First-principles data

compound & space group & case & functional & remark & result \\
\hline
CoSi$_2$ & P4/mmm & - & SCAN & - & near-Fermi-level density of states (DOS, window half-width ≈ 0.2 eV) 0.397 states/eV per atom; average v$_F$ 3.946 10⁵ m/s; spin polarization near the Fermi level -60.55 %; maximum atom-resolved spin moment 0.509 μB \\
LiAuPtTi & I$\bar{4}$m2 & on the lattice of TiPtAuCu & MS2 & doubtful: the average over energy may be far from the value at the Fermi level itself, and can even change the other way & near-Fermi-level density of states (DOS, window half-width ≈ 0.2 eV) 0.317 states/eV per atom \\
ZnIr$_2$Zr & P4/mmm & +0.75% biaxial strain in the (110) plane & DFT-PBEsol & - & near-Fermi-level density of states (DOS, window half-width ≈ 0.2 eV) 0.229 states/eV per atom; average v$_F$ 5.737 10⁵ m/s; elastic strain energy 2.191 meV per atom; mean in-plane stress (negative in compression) 3.131 GPa \\
γ-MoC & P$\bar{6}$m2 & -2% biaxial strain in the (0001) plane & DFT-PBEsol & - & near-Fermi-level density of states (DOS, window half-width ≈ 0.2 eV) 0.210 states/eV per atom; average v$_F$ 5.606 10⁵ m/s; elastic strain energy 21.46 meV per atom; mean in-plane stress (negative in compression) -17.60 GPa \\
SrSb & P6$_3$/mmc & on the lattice of CaSb & BLYP & doubtful & near-Fermi-level density of states (DOS, window half-width ≈ 0.2 eV) 0.412 states/eV per atom; average v$_F$ 5.683 10⁵ m/s \\
ZnAuTi$_4$C$_2$ & P$\bar{6}$m2 & - & DFT-HSE06 & doubtful: the average over energy may be far from the value at the Fermi level itself, and can even change the other way & near-Fermi-level density of states (DOS, window half-width ≈ 0.2 eV) 0.500 states/eV per atom \\
Ti$_3$ZrB$_4$ & Pmm2 & - & DFT-PBEsol & - & near-Fermi-level density of states (DOS, window half-width ≈ 0.2 eV) 0.689 states/eV per atom; Voigt–Reuss–Hill shear modulus 167.5 GPa; Young's modulus E in the Hill approximation 393.4 GPa; ν$_{VRH}$ 0.174; longitudinal wave speed c$_L$ in a polycrystal 9.048 km s⁻¹; speed of sound (shear waves, polycrystal) 5.683 km s⁻¹ \\
rock-salt ZrN & Fm-3m & - & AM05 & - & near-Fermi-level density of states (DOS, window half-width ≈ 0.2 eV) 0.333 states/eV per atom; average v$_F$ 10.20 10⁵ m/s \\
Ta$_2$Ge & I4/mcm & - & DFT-PBEsol & - & near-Fermi-level density of states (DOS, window half-width ≈ 0.2 eV) 0.587 states/eV per atom; Voigt–Reuss–Hill shear modulus 96.14 GPa; Young's modulus E in the Hill approximation 251.1 GPa; elastic constant C$_{11}$ 318.3 GPa; elastic constant C$_{12}$ 174.2 GPa; elastic constant C$_{13}$ 168.0 GPa \\
WTaCSe$_2$ & P3m1 & - & HISS & - & near-Fermi-level density of states (DOS, window half-width ≈ 0.2 eV) 0.288 states/eV per atom \\
Al$_2$MoW$_3$C$_2$ & P3m1 & on the lattice of Nb3MoAl2C2 & TM & - & near-Fermi-level density of states (DOS, window half-width ≈ 0.2 eV) 0.674 states/eV per atom \\
AgPdSc & P6$_3$/mmc & - & DFT-HSE06 & - & near-Fermi-level density of states (DOS, window half-width ≈ 0.2 eV) 0.514 states/eV per atom \\
HgPb$_4$S$_3$Se$_2$ & I4mm & - & rev-vdW-DF2 & - & near-Fermi-level density of states (DOS, window half-width ≈ 0.2 eV) 0.186 states/eV per atom \\
Sn$_2$Ag & Fm$\bar{3}$m & -1.6% biaxial strain in the (111) plane & MS-B86bl & - & near-Fermi-level density of states (DOS, window half-width ≈ 0.2 eV) 0.469 states/eV per atom; mean in-plane stress (negative in compression) 0.178 GPa \\
Zr$_4$Hf & Immm & - & DFT-PBEsol & doubtful: the cells may differ in a second way, such as a distortion that only some of them made, so their differences needn't come from the stated change & near-Fermi-level density of states (DOS, window half-width ≈ 0.2 eV) 0.916 states/eV per atom \\
FeSc$_3$O & Pm$\bar{3}$m & -0.5% biaxial strain in the (111) plane & DFT-PBEsol & - & near-Fermi-level density of states (DOS, window half-width ≈ 0.2 eV) 1.113 states/eV per atom; spin polarization near the Fermi level 19.64 %; maximum atom-resolved spin moment 2.160 μB; elastic strain energy 0.494 meV per atom; mean in-plane stress (negative in compression) -1.080 GPa \\
SnMn & P2$_1$3 & - & HISS & - & near-Fermi-level density of states (DOS, window half-width ≈ 0.2 eV) 0.423 states/eV per atom; spin polarization near the Fermi level -23.76 %; maximum atom-resolved spin moment 4.466 μB \\
Ta$_4$CN$_3$ & Cmm2 & - & rev-vdW-DF2 & - & near-Fermi-level density of states (DOS, window half-width ≈ 0.2 eV) 0.415 states/eV per atom \\
AgZn$_2$BaSi & I4mm & on the lattice of BaMg2AgSi & WC & - & near-Fermi-level density of states (DOS, window half-width ≈ 0.2 eV) 0.410 states/eV per atom \\
In$_3$P$_2$ & P$\bar{3}$m1 & - & r2SCAN+SOC & doubtful & near-Fermi-level density of states (DOS, window half-width ≈ 0.2 eV) 0.336 states/eV per atom \\
TaZrTiSe$_6$ & P3m1 & +0.75% biaxial strain in the (0001) plane & DFT-HSE06 & - & near-Fermi-level density of states (DOS, window half-width ≈ 0.2 eV) 0.299 states/eV per atom \\
Al$_5$N$_4$As & I$\bar{4}$m2 & - & DFT (LDA) & - & near-Fermi-level density of states (DOS, window half-width ≈ 0.2 eV) 0.116 states/eV per atom \\
Ga$_2$Sc$_6$N & Fm$\bar{3}$m & +0.5% biaxial strain in the (001) plane & DFT-PBEsol & - & near-Fermi-level density of states (DOS, window half-width ≈ 0.2 eV) 0.825 states/eV per atom; elastic strain energy 0.507 meV per atom; mean in-plane stress (negative in compression) 0.803 GPa \\
NbNi5 & Cmmm & - & HSE03 & doubtful: the average over energy may be far from the value at the Fermi level itself, and can even change the other way & near-Fermi-level density of states (DOS, window half-width ≈ 0.2 eV) 0.523 states/eV per atom \\
LiAu$_3$La$_4$ & P4/mmm & - & PBEsol+SOC & - & near-Fermi-level density of states (DOS, window half-width ≈ 0.2 eV) 0.948 states/eV per atom \\
NiCoGe$_4$ & R$\bar{3}$m & at 2.5 GPa & DFT-r2SCAN & - & near-Fermi-level density of states (DOS, window half-width ≈ 0.2 eV) 0.267 states/eV per atom \\
Sc2ZrNbGe2 & P-4m2 & - & DFT-PBEsol & - & near-Fermi-level density of states (DOS, window half-width ≈ 0.2 eV) 0.860 states/eV per atom \\
Al$_2$CdZn$_2$ & I4/mmm & - & r2SCAN+SOC & - & near-Fermi-level density of states (DOS, window half-width ≈ 0.2 eV) 0.338 states/eV per atom \\
ZnPdYGe$_2$ & I$\bar{4}$m2 & on the lattice of YPdZnSi2 & DFT-r2SCAN & - & near-Fermi-level density of states (DOS, window half-width ≈ 0.2 eV) 0.187 states/eV per atom; direction-averaged Drude plasma frequency 4.536 eV; ħω_p,ab 4.748 eV; c-axis Drude plasma frequency 4.079 eV; (ρλ)_avg over directions 20.66 10⁻¹⁶ Ω m²; ρλ figure of merit for basal-plane transport 19.89 10⁻¹⁶ Ω m² \\
AuRuZrMg & P4mm & - & DFT (LDA) & - & near-Fermi-level density of states (DOS, window half-width ≈ 0.2 eV) 0.555 states/eV per atom; average v$_F$ 4.138 10⁵ m/s \\
W$_3$Ta$_2$C$_5$ & Amm2 & - & DFT-HSE06 & - & near-Fermi-level density of states (DOS, window half-width ≈ 0.2 eV) 0.407 states/eV per atom \\
Nb5Ni & Cmmm & - & MS-PBEl & - & near-Fermi-level density of states (DOS, window half-width ≈ 0.2 eV) 0.974 states/eV per atom \\